DFT results

Task: estimate the HSE06 on r2SCAN geometries result for a Ga atom (bonded to 4 O; to 5 O without the defect; 2.28 Å from the defect) at an O vacancy (charge +2; the missing O was bonded to 3 Ga and 1 Zn; nearest metals Ga at 1.9 Å, Ga at 2.3 Å, Zn at 2.5 Å, Ga at 2.8 Å and Ga at 3.0 Å) in amorphous Ga-Zn oxide (Ga:Zn = 5:1) (remark: such values missed their lab check; a learned potential made the glass; includes a lasting rearrangement of the glass).
Answer: quadrupole coupling C_Q of ⁷¹Ga -25.3 MHz